Relaxed structures from a DFT study of interstitial O near the interface of GeO2 on Ge(001)

They can include metastable forms and reference structures, such as a clean host or a free molecule. Learned potentials proposed many of the starting structures, and made any amorphous part.

A periodic cell (Ge124H6O64, charge -2), relaxed in r2SCAN:
194
Lattice="11.3532 0 0 0 11.3532 0 0.4811 -0.3806 28.5721" pbc="T T T"
H 4.342 9.274 0.047
O 5.007 4.818 0.077
O 5.784 0.566 0.579
O 3.158 2.822 0.777
O 8.57 8.223 0.757
H 11.132 5.424 0.996
Ge 7.211 1.367 1.31
Ge 2.028 7.438 1.286
Ge 9.753 9.466 1.298
Ge 1.97 1.652 1.425
Ge 4.274 4.02 1.486
Ge 10.179 4.357 1.533
Ge 3.861 9.17 1.478
Ge 7.45 7.114 1.654
Ge 0.185 8.397 2.647
Ge 8.602 11.183 2.639
Ge 0.185 2.747 2.749
Ge 2.944 5.623 2.731
Ge 3.051 11.183 2.693
Ge 5.907 2.79 2.816
Ge 5.732 8.357 2.85
Ge 8.739 5.599 3.023
Ge 10.074 1.257 4.073
Ge 1.517 9.884 4.131
Ge 4.489 1.255 4.151
Ge 1.552 4.197 4.189
Ge 7.187 9.858 4.17
Ge 7.25 4.169 4.304
Ge 4.395 6.898 4.26
Ge 10.215 7.048 4.267
Ge 3.022 2.723 5.525
Ge 8.706 2.687 5.574
Ge 2.958 8.421 5.55
Ge 8.676 8.458 5.574
Ge 0.108 11.251 5.585
Ge 5.813 5.547 5.709
Ge 0.201 5.585 5.686
Ge 5.854 11.255 5.657
Ge 1.57 1.329 6.958
Ge 7.304 1.308 7.045
Ge 10.085 4.135 7.012
Ge 7.272 7.027 7.019
Ge 4.4 9.802 6.998
Ge 4.395 4.1 7.06
Ge 1.607 7.027 7.059
Ge 10.066 9.846 7.053
Ge 0.152 2.721 8.412
Ge 5.877 2.72 8.44
Ge 8.661 5.568 8.416
Ge 5.83 8.41 8.45
Ge 2.966 11.225 8.37
Ge 8.689 -0.089 8.506
Ge 3.02 5.598 8.456
Ge 0.154 8.424 8.461
Ge 4.409 1.275 9.767
Ge 1.556 4.165 9.806
Ge 10.171 1.29 9.913
Ge 7.222 4.211 9.866
Ge 4.483 6.949 9.909
Ge 10.072 6.979 9.859
Ge 7.236 9.834 9.897
Ge 1.554 9.879 9.87
Ge 3.014 2.726 11.123
Ge 8.705 2.791 11.194
Ge 3.018 8.432 11.218
Ge 5.761 -0.105 11.284
Ge 11.5 5.558 11.275
Ge 8.661 8.393 11.305
Ge 0.33 0.007 11.411
Ge 5.719 5.42 11.408
Ge 7.239 1.391 12.555
Ge 1.596 7.02 12.628
Ge 10.171 9.832 12.619
Ge 10.067 4.162 12.725
Ge 7.2 6.934 12.657
Ge 4.378 9.798 12.761
Ge 1.906 1.531 12.976
Ge 4.175 3.859 12.985
Ge 8.628 -0.077 13.851
O 3.085 2.654 13.982
Ge 11.495 2.726 14.118
Ge 2.94 5.648 14.122
Ge 8.665 5.634 14.124
Ge 5.806 8.347 14.118
Ge 11.556 8.374 14.098
Ge 5.961 2.696 14.184
Ge 3.033 11.152 14.331
Ge 7.301 9.856 15.301
Ge 10.012 1.239 15.352
Ge 1.607 4.137 15.514
Ge 4.551 1.265 15.649
Ge 7.305 4.194 15.577
Ge 10.171 6.949 15.553
Ge 4.28 7.046 15.62
Ge 1.546 9.717 15.722
Ge 9.162 8.939 16.536
Ge 10.887 10.761 16.685
Ge 8.964 2.89 16.799
Ge 6.058 -0.223 16.921
Ge 3.331 3.04 16.908
Ge 11.35 5.271 16.922
Ge 5.636 5.457 16.876
Ge 2.95 8.401 17.295
O 10.136 4.055 17.395
O 4.499 4.256 17.543
H 7.015 0.48 17.881
O 6.394 6.401 18.206
O 8.413 8.791 18.163
O 10.831 0.162 18.32
H 0.475 5.728 18.283
O 8.476 2.145 18.353
O 2.55 2.465 18.415
Ge 4.724 9.717 18.372
O 2.128 7.441 18.643
O 3.966 11.074 19.254
O 10.69 7.513 19.418
O 6.72 3.868 19.574
Ge 6.362 7.218 19.749
Ge 9.195 8.417 19.669
O 5.477 8.72 19.662
O 1.113 9.761 19.748
Ge 8.244 3.012 19.831
Ge 0.981 8.02 19.834
Ge 11.068 10.811 19.883
Ge 2.613 2.966 20.07
O 9.597 4.035 20.231
O 3.831 4.188 20.351
O 1.119 3.757 20.492
O 7.957 7.494 20.469
O 9.689 9.892 20.491
Ge 5.506 4.409 20.729
Ge 3.97 0.225 20.903
O 11.471 0.765 20.941
O 5.678 6.13 20.968
O 2.873 1.565 21.086
O 8.044 1.903 21.172
Ge 10.952 3.901 21.319
O 5.596 0.677 21.375
O 1.283 7.592 21.51
O 3.49 10.236 21.909
Ge 6.572 1.912 22.116
O 10.899 5.427 22.127
O 5.882 3.523 22.199
Ge 11.223 1.099 22.632
O 10.682 2.754 22.608
O 5.693 8.425 22.584
Ge 0.444 6.737 22.792
O 10.049 -0.016 23.229
Ge 4.422 9.506 23.179
O 3.397 2.835 23.596
O 10.466 7.572 23.625
O 1.27 0.971 23.681
O 7.719 6.43 23.707
O 6.989 1.528 23.754
Ge 6.127 7.184 23.768
O 1.713 6.252 23.907
H 3.905 3.555 23.988
O 4.684 6.146 23.964
O 3.234 8.629 24.114
O 5.024 10.821 24.168
Ge 2.094 2.227 24.577
Ge 9.254 6.735 24.606
Ge 3.198 6.94 24.558
O 7.926 10.353 24.624
Ge 6.563 0.1 24.651
Ge 9.527 -0.277 24.883
O 0.994 3.544 24.881
O 10.044 5.251 25.108
O 6.043 8.237 25.181
O 10.489 9.788 25.539
H 9.51 0.978 25.73
O 2.808 1.507 26.001
Ge 11.243 4.313 25.978
O 8.752 7.642 26.032
O 6.426 0.677 26.298
O 3.104 6.708 26.29
Ge 7.106 8.013 26.536
O 1.707 10.179 26.46
O 10.384 3.008 26.786
O 0.464 7.722 26.87
Ge 11.531 9.439 26.871
Ge 2.657 0.145 27.069
O 0.871 5.106 27.199
O 6.406 6.601 27.274
Ge 1.745 6.634 27.43
O 4.199 10.762 27.446
O 6.923 9.46 27.502
O 8.125 4.353 27.64
Ge 5.938 10.933 27.558
Ge 9.358 3.225 28.212
Ge 6.953 5.405 28.441
O 10.806 9.909 28.395
O 1.772 0.648 28.488
O 8.597 1.651 28.499

A periodic cell (Ge124H6O64, charge -2), relaxed in r2SCAN:
194
Lattice="11.3532 0 0 0 11.3532 0 0.4811 -0.3806 28.5721" pbc="T T T"
H 4.349 9.273 0.04
O 5.014 4.818 0.094
O 5.79 0.574 0.567
O 3.161 2.83 0.798
O 8.582 8.231 0.772
H 11.142 5.422 0.995
Ge 7.218 1.366 1.303
Ge 2.038 7.435 1.286
Ge 9.765 9.472 1.312
Ge 1.972 1.654 1.431
Ge 4.283 4.023 1.504
Ge 10.187 4.357 1.529
Ge 3.871 9.168 1.471
Ge 7.461 7.116 1.658
Ge 8.609 11.19 2.644
Ge 2.953 5.631 2.742
Ge 0.202 8.398 2.651
Ge 3.063 11.181 2.685
Ge 0.19 2.751 2.754
Ge 5.923 2.788 2.815
Ge 5.741 8.36 2.849
Ge 8.751 5.598 3.022
Ge 4.498 1.256 4.143
Ge 10.079 1.263 4.082
Ge 1.536 9.886 4.133
Ge 1.562 4.199 4.193
Ge 7.196 9.862 4.169
Ge 7.264 4.167 4.303
Ge 4.406 6.91 4.269
Ge 10.228 7.048 4.261
Ge 3.038 2.725 5.525
Ge 8.715 2.693 5.59
Ge 2.972 8.431 5.568
Ge 8.691 8.46 5.565
Ge 0.131 11.259 5.578
Ge 5.824 5.544 5.702
Ge 0.212 5.588 5.684
Ge 5.86 11.262 5.65
Ge 1.585 1.338 6.96
Ge 7.297 1.314 7.049
Ge 10.109 4.138 7.022
Ge 7.286 7.021 7
Ge 4.413 9.825 7.009
Ge 10.09 9.851 7.032
Ge 4.408 4.104 7.061
Ge 1.623 7.015 7.063
Ge 3 -0.079 8.393
Ge 0.207 2.753 8.424
Ge 8.684 5.583 8.411
Ge 0.162 8.416 8.447
Ge 5.869 8.428 8.422
Ge 8.692 -0.104 8.471
Ge 5.856 2.711 8.461
Ge 3.01 5.565 8.468
Ge 10.144 1.327 9.841
Ge 7.277 4.179 9.843
Ge 4.467 6.994 9.842
Ge 1.608 9.844 9.831
Ge 4.411 1.303 9.857
Ge 1.614 4.13 9.897
Ge 10.091 6.982 9.867
Ge 7.252 9.846 9.883
Ge 8.758 2.803 11.228
Ge 3.033 8.415 11.241
Ge 5.801 -0.099 11.297
Ge 11.526 -0.132 11.253
Ge 3.058 2.711 11.346
Ge 5.872 5.592 11.277
Ge 11.522 5.567 11.273
Ge 8.679 8.409 11.284
Ge 7.291 1.389 12.542
Ge 1.587 7.025 12.643
Ge 1.558 1.282 12.673
Ge 4.436 4.236 12.719
Ge 10.111 4.194 12.75
Ge 7.268 6.985 12.723
Ge 4.428 9.778 12.729
Ge 10.154 9.791 12.692
O 4.426 1.359 12.969
Ge 8.671 -0.032 13.885
Ge 3.346 0.227 14.013
Ge 5.646 2.505 13.979
Ge 11.545 2.682 14.081
Ge 2.992 5.648 14.086
Ge 8.663 5.598 14.181
Ge 5.793 8.347 14.15
Ge 0.292 8.428 14.159
Ge 7.325 9.865 15.301
Ge 10.079 1.233 15.409
Ge 1.67 4.102 15.454
Ge 7.189 4.083 15.456
Ge 10.202 6.969 15.516
Ge 4.295 7.026 15.661
Ge 1.698 9.891 15.668
Ge 4.608 1.281 15.883
Ge 9.19 8.94 16.548
Ge 8.947 2.936 16.741
Ge 10.96 10.72 16.704
Ge 11.384 5.265 16.835
Ge 5.694 5.446 16.886
Ge 3.354 3.083 16.988
Ge 6.095 11.054 17.006
O 10.171 4.068 17.33
Ge 2.869 8.379 17.283
O 4.452 4.354 17.596
H 7.014 0.421 17.99
H 0.634 5.682 18.16
O 6.426 6.403 18.224
O 8.424 8.785 18.168
O 10.822 0.125 18.342
O 8.482 2.174 18.3
O 2.425 2.601 18.436
Ge 4.671 9.641 18.377
O 2.148 7.409 18.703
O 3.947 11.045 19.232
O 10.69 7.482 19.409
O 6.713 3.849 19.568
Ge 9.2 8.395 19.673
O 5.465 8.7 19.685
Ge 8.246 2.997 19.798
Ge 6.364 7.206 19.769
O 1.112 9.735 19.797
Ge 0.975 7.992 19.856
Ge 11.066 10.786 19.905
Ge 2.587 2.986 20.119
O 9.607 4.008 20.218
O 3.838 4.17 20.393
O 7.959 7.489 20.486
O 9.695 9.858 20.515
O 1.133 3.783 20.65
Ge 5.518 4.392 20.742
Ge 3.958 0.203 20.878
O 11.449 0.757 20.955
O 5.695 6.11 20.992
O 2.856 1.537 21.058
O 8.042 1.862 21.119
O 5.584 0.658 21.351
Ge 10.91 3.89 21.369
O 1.251 7.552 21.535
O 3.479 10.223 21.897
Ge 6.584 1.876 22.085
O 5.909 3.491 22.201
O 10.823 5.411 22.188
Ge 11.189 1.082 22.644
O 10.606 2.724 22.635
O 5.679 8.409 22.584
Ge 0.404 6.718 22.817
O 10.037 -0.058 23.241
Ge 4.405 9.491 23.167
O 3.38 2.82 23.576
O 10.438 7.574 23.649
O 1.243 0.969 23.685
O 7.017 1.474 23.716
O 7.693 6.409 23.721
Ge 6.101 7.163 23.767
O 1.673 6.245 23.94
H 3.886 3.55 23.953
O 4.654 6.13 23.959
O 3.212 8.617 24.1
O 5.012 10.803 24.16
Ge 6.556 0.073 24.636
Ge 2.077 2.226 24.567
Ge 9.227 6.727 24.618
Ge 3.173 6.933 24.556
O 7.912 10.315 24.643
Ge 9.51 -0.305 24.894
O 0.985 3.55 24.868
O 10.024 5.251 25.133
O 6.008 8.214 25.183
O 10.477 9.772 25.565
H 9.484 0.957 25.731
O 2.794 1.514 25.995
Ge 11.241 4.314 25.976
O 8.724 7.633 26.043
O 6.412 0.675 26.276
O 3.1 6.719 26.293
Ge 7.078 8.01 26.534
O 1.702 10.186 26.469
O 10.39 3.005 26.787
O 0.46 7.724 26.907
Ge 11.53 9.441 26.89
Ge 2.648 0.159 27.07
O 0.875 5.103 27.197
O 6.386 6.605 27.295
Ge 1.746 6.629 27.435
O 6.902 9.461 27.495
O 4.189 10.781 27.46
Ge 5.931 10.943 27.548
O 8.126 4.354 27.644
Ge 9.363 3.225 28.209
Ge 6.957 5.407 28.448
O 10.816 9.923 28.415
O 1.768 0.67 28.49
O 8.605 1.651 28.494

A periodic cell (Ge124H6O64, charge -2), relaxed in r2SCAN:
194
Lattice="11.3532 0 0 0 11.3532 0 0.4811 -0.3806 28.5721" pbc="T T T"
H 4.328 9.267 0.013
O 5.019 4.803 0.075
O 5.808 0.563 0.571
O 3.166 2.819 0.787
O 8.58 8.225 0.755
H 11.146 5.417 0.985
Ge 7.237 1.367 1.289
Ge 2.041 7.418 1.269
Ge 9.768 9.46 1.301
Ge 1.963 1.647 1.402
Ge 3.862 9.156 1.448
Ge 4.289 4.013 1.488
Ge 10.185 4.349 1.503
Ge 7.459 7.105 1.633
Ge 0.2 8.38 2.632
Ge 8.613 11.182 2.628
Ge 0.183 2.741 2.729
Ge 2.954 5.618 2.725
Ge 3.046 11.169 2.654
Ge 5.929 2.78 2.8
Ge 5.734 8.349 2.82
Ge 8.745 5.586 2.996
Ge 4.483 1.246 4.105
Ge 10.076 1.256 4.067
Ge 1.527 9.874 4.113
Ge 7.184 9.854 4.138
Ge 1.554 4.188 4.166
Ge 10.218 7.035 4.237
Ge 7.261 4.165 4.291
Ge 4.402 6.903 4.25
Ge 3.028 2.714 5.494
Ge 2.961 8.417 5.549
Ge 8.674 8.448 5.533
Ge 8.708 2.683 5.574
Ge 0.122 11.247 5.562
Ge 5.832 11.246 5.611
Ge 5.817 5.542 5.691
Ge 0.198 5.571 5.652
Ge 1.584 1.327 6.936
Ge 7.255 1.305 7.003
Ge 4.393 4.092 7.035
Ge 10.105 4.131 7.006
Ge 1.603 6.995 7.034
Ge 7.277 7.024 6.991
Ge 4.401 9.813 6.992
Ge 10.066 9.836 7.003
Ge 2.986 -0.096 8.373
Ge 0.191 2.724 8.401
Ge 5.847 2.711 8.44
Ge 3.001 5.556 8.443
Ge 8.669 5.573 8.39
Ge 5.837 8.409 8.422
Ge 11.49 8.392 8.41
Ge 8.64 11.24 8.414
Ge 4.401 1.292 9.831
Ge 10.064 1.326 9.773
Ge 7.254 4.184 9.827
Ge 4.441 6.966 9.849
Ge 10.075 6.968 9.847
Ge 1.577 9.823 9.782
Ge 1.586 4.133 9.868
Ge 7.241 9.831 9.867
Ge 11.435 11.202 11.124
Ge 8.698 2.778 11.205
Ge 3.013 8.422 11.214
Ge 5.829 -0.083 11.268
Ge 3.039 2.732 11.284
Ge 5.803 5.513 11.291
Ge 11.501 5.554 11.269
Ge 8.649 8.38 11.276
Ge 1.48 1.255 12.491
Ge 7.195 1.472 12.604
Ge 1.61 6.985 12.627
Ge 10.09 4.155 12.729
Ge 7.204 6.961 12.697
Ge 4.407 9.824 12.688
Ge 10.133 9.79 12.651
Ge 4.506 4.053 12.809
Ge 8.641 -0.016 13.825
Ge 0.252 2.683 14.041
Ge 2.712 11.108 13.955
Ge 3.023 5.574 14.052
Ge 8.638 5.594 14.14
Ge 0.245 8.368 14.112
Ge 5.775 8.381 14.135
Ge 5.705 2.462 14.338
O 3.335 1.135 14.892
Ge 10.088 1.251 15.329
Ge 7.257 9.959 15.28
Ge 1.7 4.089 15.466
Ge 7.222 4.106 15.486
Ge 10.13 6.983 15.493
Ge 4.304 6.992 15.627
Ge 1.582 9.752 15.761
Ge 9.111 8.981 16.52
Ge 3.491 0.7 16.676
Ge 8.976 2.926 16.724
Ge 10.893 10.753 16.682
Ge 5.918 -0.091 16.826
Ge 11.374 5.289 16.777
Ge 5.707 5.439 16.907
Ge 3.302 3.139 17.181
O 10.141 4.119 17.298
Ge 3.032 8.412 17.312
O 4.516 4.369 17.696
H 6.878 0.627 17.785
H 0.61 5.763 18.09
O 6.509 6.387 18.21
O 8.403 8.805 18.16
O 10.899 0.162 18.314
O 8.544 2.156 18.286
Ge 4.92 9.651 18.382
O 2.184 3.151 18.605
O 2.181 7.486 18.671
O 10.752 7.58 19.313
O 4.132 11.007 19.272
O 6.835 3.852 19.619
Ge 9.246 8.44 19.635
O 5.546 8.64 19.722
Ge 8.355 2.962 19.802
Ge 6.475 7.169 19.771
Ge 1.017 8.063 19.837
O 1.159 9.809 19.857
Ge 11.099 10.849 19.898
O 9.774 3.911 20.19
Ge 2.603 3.102 20.279
O 8.075 7.467 20.47
O 9.718 9.912 20.471
O 3.966 4.15 20.558
Ge 5.655 4.381 20.816
Ge 4.035 0.219 20.892
O 11.392 0.847 20.945
O 2.871 1.502 20.929
O 5.83 6.102 21.029
O 8.13 1.812 21.109
O 1.271 3.796 21.16
O 5.629 0.701 21.426
Ge 10.923 3.895 21.501
O 1.241 7.539 21.499
O 3.515 10.263 21.922
Ge 6.706 1.87 22.122
O 10.734 5.458 22.22
O 6.092 3.504 22.276
O 5.703 8.426 22.584
Ge 11.145 1.1 22.654
O 10.5 2.721 22.732
Ge 0.391 6.741 22.805
O 10.056 -0.108 23.234
Ge 4.434 9.504 23.18
O 3.412 2.78 23.535
O 1.233 0.985 23.648
O 7.141 1.428 23.74
O 7.712 6.416 23.712
Ge 6.115 7.161 23.749
O 10.452 7.615 23.661
H 3.888 3.547 23.876
O 4.66 6.132 23.924
O 1.675 6.262 23.91
O 3.228 8.624 24.092
O 5.047 10.804 24.187
Ge 2.089 2.227 24.526
Ge 3.181 6.935 24.53
Ge 9.243 6.74 24.611
Ge 6.602 0.05 24.654
O 7.939 10.269 24.674
O 1.024 3.572 24.841
Ge 9.536 11.016 24.893
O 10.049 5.267 25.126
O 6.009 8.199 25.175
O 10.514 9.754 25.567
H 9.515 0.934 25.715
O 2.798 1.5 25.951
Ge 11.262 4.312 25.952
O 8.73 7.627 26.046
O 6.452 0.668 26.287
O 3.108 6.703 26.265
Ge 7.08 8.001 26.525
O 1.738 10.157 26.477
O 10.403 3 26.751
O 0.473 7.707 26.916
Ge 11.559 9.426 26.895
Ge 2.657 0.162 27.047
O 0.893 5.084 27.186
O 6.386 6.591 27.278
Ge 1.765 6.61 27.419
O 6.891 9.443 27.498
O 4.201 10.809 27.467
O 8.129 4.34 27.615
Ge 5.944 10.94 27.55
Ge 9.374 3.218 28.174
O 1.761 0.694 28.45
Ge 6.962 5.392 28.423
O 10.836 9.916 28.414
O 8.62 1.642 28.472

A periodic cell (Ge124H6O64, charge -2), relaxed in r2SCAN:
194
Lattice="11.3532 0 0 0 11.3532 0 0.4811 -0.3806 28.5721" pbc="T T T"
H 4.332 9.264 0.038
O 4.998 4.813 0.088
O 5.77 0.57 0.573
O 3.147 2.825 0.789
O 8.565 8.225 0.765
H 11.122 5.419 0.989
Ge 7.199 1.365 1.306
Ge 2.019 7.434 1.288
Ge 9.747 9.467 1.306
Ge 1.958 1.651 1.426
Ge 4.266 4.019 1.498
Ge 10.171 4.354 1.53
Ge 3.853 9.164 1.47
Ge 7.445 7.111 1.655
Ge 8.594 11.186 2.64
Ge 2.935 5.624 2.739
Ge 0.183 8.397 2.651
Ge 3.046 11.178 2.681
Ge 0.177 2.748 2.751
Ge 5.904 2.787 2.817
Ge 5.725 8.355 2.846
Ge 8.734 5.595 3.021
Ge 4.478 1.253 4.141
Ge 10.066 1.259 4.077
Ge 1.523 9.884 4.13
Ge 1.547 4.194 4.194
Ge 7.18 9.856 4.165
Ge 7.249 4.164 4.304
Ge 4.39 6.902 4.263
Ge 10.213 7.042 4.261
Ge 3.02 2.719 5.529
Ge 8.708 2.691 5.584
Ge 2.954 8.42 5.56
Ge 8.676 8.454 5.563
Ge 0.12 11.26 5.576
Ge 5.841 11.257 5.644
Ge 5.806 5.539 5.702
Ge 0.196 5.583 5.685
Ge 1.556 1.346 6.969
Ge 7.281 1.312 7.032
Ge 10.103 4.128 7.028
Ge 7.268 7.018 7
Ge 4.395 9.815 6.999
Ge 10.078 9.847 7.025
Ge 4.381 4.11 7.062
Ge 1.614 7.005 7.064
Ge 2.977 -0.091 8.374
Ge 5.844 2.712 8.441
Ge 8.672 5.577 8.405
Ge 0.148 8.407 8.439
Ge 5.85 8.421 8.424
Ge 8.678 -0.104 8.455
Ge 0.221 2.784 8.458
Ge 2.961 5.533 8.489
Ge 4.432 1.258 9.812
Ge 10.118 1.334 9.822
Ge 7.263 4.17 9.835
Ge 4.439 6.98 9.827
Ge 1.593 9.834 9.824
Ge 10.095 6.958 9.864
Ge 7.273 9.82 9.871
Ge 1.713 4.025 9.995
Ge 8.722 2.784 11.235
Ge 0.192 5.526 11.236
Ge 3.022 8.41 11.238
Ge 11.471 11.195 11.221
Ge 5.818 -0.138 11.264
Ge 5.861 5.592 11.261
Ge 8.683 8.382 11.279
Ge 3.26 2.462 11.59
Ge 7.229 1.389 12.561
Ge 1.565 7.015 12.626
Ge 1.447 1.237 12.682
Ge 10.096 4.194 12.721
Ge 7.246 6.984 12.709
Ge 4.429 9.775 12.717
Ge 10.127 9.782 12.69
Ge 4.473 4.254 12.753
O 4.281 1.39 12.856
Ge 8.639 -0.036 13.881
Ge 3.299 0.213 13.968
Ge 5.815 2.682 14.111
Ge 11.498 2.687 14.084
Ge 2.977 5.649 14.078
Ge 8.673 5.616 14.149
Ge 5.781 8.342 14.149
Ge 0.289 8.431 14.153
Ge 7.318 9.849 15.304
Ge 10.056 1.216 15.409
Ge 1.662 4.091 15.436
Ge 7.271 4.151 15.536
Ge 10.203 6.965 15.511
Ge 4.269 7.03 15.656
Ge 1.699 9.882 15.681
Ge 4.609 1.281 15.781
Ge 9.185 8.929 16.548
Ge 10.954 10.71 16.704
Ge 8.978 2.914 16.78
Ge 11.391 5.258 16.825
Ge 3.355 3.054 16.942
Ge 5.665 5.455 16.88
Ge 6.067 11.067 16.967
Ge 2.858 8.371 17.302
O 10.206 4.045 17.355
O 4.468 4.309 17.565
H 6.976 0.464 17.939
H 0.655 5.702 18.134
O 6.404 6.404 18.213
O 8.426 8.766 18.169
O 10.8 0.119 18.338
O 8.48 2.173 18.333
O 2.459 2.546 18.401
Ge 4.663 9.657 18.367
O 2.158 7.396 18.73
O 3.945 11.056 19.23
O 10.691 7.462 19.422
O 6.697 3.86 19.568
Ge 9.199 8.375 19.676
O 5.482 8.723 19.665
Ge 8.228 3.013 19.821
Ge 6.352 7.213 19.758
O 1.101 9.728 19.768
Ge 0.973 7.986 19.867
Ge 11.054 10.776 19.899
Ge 2.578 2.974 20.078
O 9.58 4.036 20.231
O 3.814 4.173 20.36
O 7.95 7.469 20.479
O 9.691 9.84 20.517
O 1.103 3.769 20.552
Ge 5.489 4.403 20.73
Ge 3.947 0.211 20.877
O 11.445 0.742 20.949
O 2.841 1.544 21.049
O 5.657 6.123 20.97
O 8.023 1.889 21.149
Ge 10.916 3.897 21.343
O 5.569 0.675 21.354
O 1.249 7.581 21.554
O 3.472 10.225 21.891
Ge 6.554 1.899 22.099
O 5.872 3.512 22.196
O 10.855 5.412 22.169
Ge 11.19 1.083 22.636
O 10.632 2.733 22.612
O 5.671 8.413 22.586
Ge 0.408 6.724 22.825
O 10.022 -0.036 23.238
Ge 4.396 9.496 23.167
O 3.366 2.824 23.575
O 10.432 7.568 23.65
O 1.242 0.963 23.68
O 6.975 1.504 23.734
O 7.687 6.417 23.722
Ge 6.096 7.173 23.775
O 1.675 6.244 23.945
H 3.876 3.547 23.958
O 4.652 6.139 23.968
O 3.204 8.623 24.102
O 4.998 10.812 24.156
Ge 6.538 0.087 24.642
Ge 2.068 2.221 24.569
Ge 9.221 6.726 24.623
Ge 3.17 6.939 24.566
O 7.899 10.336 24.632
Ge 9.499 -0.291 24.892
O 0.969 3.539 24.872
O 10.015 5.245 25.127
O 6.008 8.228 25.187
O 10.462 9.778 25.555
H 9.477 0.965 25.736
O 2.79 1.507 25.992
Ge 11.229 4.309 25.979
O 8.719 7.634 26.047
O 6.397 0.674 26.286
O 3.092 6.726 26.301
Ge 7.073 8.01 26.541
O 1.685 10.185 26.46
O 10.376 3.003 26.79
O 11.799 7.723 26.89
Ge 11.513 9.44 26.881
Ge 2.636 0.152 27.067
O 0.866 5.103 27.193
O 6.377 6.6 27.288
Ge 1.731 6.633 27.436
O 6.897 9.46 27.503
O 4.176 10.768 27.454
O 8.111 4.351 27.64
Ge 5.916 10.937 27.554
Ge 9.346 3.222 28.211
Ge 6.942 5.402 28.445
O 10.799 9.916 28.407
O 1.754 0.664 28.485
O 8.584 1.648 28.494
